Simulation summary

DFT (PBEsol) gives Hg4SeTe3 in Pm (at the lattice parameters of Cd4SeTe3) (remark: without LO-TO splitting) a highest zone-center phonon of 166 cm⁻¹.

DFT (LDA) gives BaMg2SbBi in P3m1 (remark: without LO-TO splitting) a highest zone-center phonon of 236 cm⁻¹.